Calculated properties

## Ge monovacancy near the interface between HfO₂ and Ge(001), in Ge, d = 3.2 Å from interface 1 (top Ge(001) face/HfO₂), site CN = 4 (Ge)
HSE results
remark: one site in one model; one charge is only metastable; includes a wider rearrangement of the stack; an unsure charge correction; this method missed its lab check
vertical level above valence band of Ge (charge +3 to +2): 0.17 eV
relaxation energy after the vertical transition (charge +3 to +2): 0.19 eV
vertical level above valence band of Ge (charge +2 to +3): -0.23 eV
relaxation energy after the vertical transition (charge +2 to +3): 0.22 eV
mass-weighted displacement ΔQ between the charge states (+3/+2): 4.8 amu^½ Å

## ZnSe in F-43m, Cu on Zn's site at the Se core of the 30° Shockley partial, Burgers vector 1/6⟨112⟩, line along ⟨110⟩, glide plane (111), lowest core structure found, one defect per 16.0 Å of line
r²SCAN results
distance from Cu to its nearest atom (in the bulk, charge -1): 2.41 Å
Löwdin charge of Cu (in the bulk, charge -1): 0.65 e

## bare W(110) slab, surface W atom (bonded to 10 W, and to Mo of the adsorbate; level with the adsorbate-free surface's top heavy atom) beside reacted Mo(NtBu)2(NMe2)2 (split into C10H24MoN3 (on W) and C2H6N (on W)), 0.67 nm⁻² coverage
r2SCAN+rVV10 results
remark: other products may be lower
shortest bond length W-W: 2.68 Å
longest bond length W-W: 3.29 Å
bond length W-Mo (to the adsorbate): 2.66 Å

## gaseous VPhCl3, name: trichloro(phenyl)vanadium
ωB97M-V without VV10//ωB97X-D3(BJ) results
dipole moment: 3.11 D

## c-elemental silicon, Zn_Si–In_Si, most stable geometry for each charge state
DD-r2SCAN results
relaxation volume (charge 0): 13.2 Å³
slope of the formation energy with tensile biaxial strain in the (001) plane (charge 0, minimum over orientations): -129 meV/%
slope of the formation energy with tensile biaxial strain in the (001) plane (charge 0, maximum over orientations): -90 meV/%
slope of the formation energy with tensile strain under uniaxial stress along [110] (charge 0, minimum over orientations): -133 meV/%
slope of the formation energy with tensile strain under uniaxial stress along [110] (charge 0, maximum over orientations): 13 meV/%

## decomposition of surface-bound CH₃N(CH₂)CH₂CH₂N(CH₃)CH₃ to surface-bound CH₃N(CH₃)CH₂CH₂NCH₃ and CH₂ on aluminum-terminated NiAl(100)
rev-vdW-DF2 results
remark: the program warned about an electronic state
C-N distance in the transition state (breaking bond): 2.42 Å
magnitude of the transition state's imaginary frequency (rigid slab): 194 cm-1
net Bader charge on the adsorbate in the transition state: -1.60 e
zero-point correction to the forward barrier: -0.14 eV

## InGaZnO₄ (space group R3m) doped with 1.4×10²¹ cm⁻³ As on 11.1% of the Zn sites, crystal with Ga and Zn on separate layers, periodic array of neutral dopants, at the pristine r2SCAN lattice, dopant site point group 1, spin-orbit coupling not included
LAK on r2SCAN geometries results
remark: the same calculation in HSE06 missed its lab check; another form is close in energy, and other methods may prefer it
rise of the absorption edge (undoped host with as many electrons in rigid bands): 1.323 eV
optical effective mass (undoped host with as many electrons in rigid bands): 0.466 m_e
unscreened plasma energy (undoped host with as many electrons in rigid bands): 2.01 eV

## the aqueous cleavage of the Si-O bond of Si(OH)2F-OSi(OH)3 (a cluster model of SiO2) by HF, no further explicit waters, etchant at 1 mol/L, associative path
DLPNO-CCSD(T)/CBS//B3LYP-D4 plus ωB97M-V/SMD solvation results
remark: this method missed its lab check; the change with temperature is unreliable
log10 of the Eyring rate per bond in s⁻¹ (80 °C, 1 mol/L of etchant): -3.7

## reaction Ti(N(CH3)2)3(Cp)* + H* → Ti(N(CH3)2)3* + CpH* on Si/Ti-terminated C54-TiSi2(131) (axes a < b < c)
r2SCAN+rVV10//rev-vdW-DF2 results
remark: this method puts whole depositions too far uphill; an adsorbate's ring lies on the surface, and has nearly left its metal
reaction energy (each species adsorbed separately): -2.06 eV

## gallium zinc oxide (amorphous, 5 Ga per 1 Zn), O atom (bonded to 2 Ga and 1 Zn; 3.22 Å from the defect) at interstitial H (charge -1; as a hydroxyl; nearest metals Ga at 2.5 Å, Ga at 2.8 Å, Ga at 2.8 Å, Ga at 2.8 Å and Zn at 3.2 Å)
r²SCAN results
remark: not checked against measurements; a learned potential made the glass; metals trap two of the electrons; without the cell's charged background, about 0.2 eV higher per unit of positive charge; with the core hole its sign may differ
initial-state O 1s binding-energy shift (relative to its element's mean in the defect-free film): -0.24 eV
initial-state O 1s binding-energy shift (relative to the same atom without the defect): -0.19 eV

## Cl on O's site in amorphous In-Ga-Zn oxide (In:Ga:Zn = 4:2:3), at an O site originally bonded to In at 2.05 Å, In at 2.10 Å, In at 2.11 Å, Fermi level at the conduction band minimum, against ½Cl2 and ½O2
HISS results
remark: a learned potential made the glass; not checked against measurements; one site in one model; includes a lasting rearrangement of the glass
formation energy (charge +1): 1.96 eV

## β-Ga2O3 in C2/m, interstitial O, net spin 0 μB at charge 0 and 1 μB at charge -1, in a metastable form at charge 0
DD-r2SCAN results
remark: a lower electronic state was found; one charge is never the lowest (negative U); the host also self-traps holes; such values missed their lab check
vertical emission energy if radiative (hole capture at charge -1): 1.11 eV

## individual Na atom on the (110) surface of Mo
transition-state theory on PBEsol with r2SCAN+rVV10's prefactor results
remark: the same calculation in r2SCAN+rVV10 missed its lab check on barriers; only a scale, as the barrier is under 3 kT
rate per path of hopping in the easiest direction (25 °C): 2.4e+11 s⁻¹
rate per path of hopping in the easiest direction (100 °C): 3.3e+11 s⁻¹
rate per path of hopping in the easiest direction (250 °C): 4.7e+11 s⁻¹
rate per path of hopping in the easiest direction (400 °C): 5.8e+11 s⁻¹

## indium zinc oxide (amorphous, 1 In per 2 Zn), Zn atom (neighbours O at 1.92, 1.99 and 2.00 Å; H at 1.75 Å; nearest metal Zn at 3.02 Å; 1.75 Å from the defect) at an O vacancy holding two H (charge 0; as two H on metals; the missing O was bonded to 1 In and 3 Zn; nearest metals Zn at 1.9 Å, Zn at 2.0 Å, In at 2.1 Å, Zn at 2.7 Å and Zn at 2.9 Å)
HSE06 ΔSCF on r2SCAN geometries results
remark: not checked against measurements; a learned potential made the glass
core-level Zn 2p binding-energy shift (relative to its element's mean in the defect-free film): 0.76 eV

## 3C-SiC (F-43m) with S on 1.56% of the Si sites (7.6×10²⁰ cm⁻³), periodic array of neutral dopants, at the undoped r2SCAN lattice, site symmetry -43m, no spin-orbit coupling
LAK on r2SCAN geometries results
remark: not checked against measurements; another form is close in energy, and other methods may prefer it
Fermi level above the conduction band edge (undoped host with as many electrons in jellium): 0.631 eV

## aqueous [Co(C₂H₄NO₂)₂(H₂O)₂]⁺ ion, octahedral, singlet, ligand bound by 2 amine N and 2 carboxyl O; ligand, in any protonation state: glycinate
ωB97M-V/SMD//B3LYP-D4 with no outer waters results
intrinsic atomic orbital charge on Co: 1.40 e
mean intrinsic atomic orbital charge per glycinate ligand: -0.38 e
mean intrinsic atomic orbital charge per water ligand: 0.18 e
intrinsic atomic orbital charge on the most positive H: 0.448 e